First-principles data

Compound  Space group  Method  Volume per atom [Å3/atom]
LiNbO3-type PbZnO3  R3c  r2SCAN  12.2
IrMg₆  Cmcm  r2SCAN  20.1
Al₃FeY₂  R3̄m  r2SCAN  19.4
NiSc₂As  Amm2  r2SCAN  17.6